First-principles data

glassy InGaZnO4, Ga atom (bonded to 4 O at 1.82 to 1.88 Å), non-defective cell, melt-quench realization 3
functional: LAK on r²SCAN geometries
remark: such values missed their lab check; a learned potential made the glass; the sign means little, as η is near 1
⁷¹Ga quadrupole coupling C_Q (eQV_zz/h): 9.9 MHz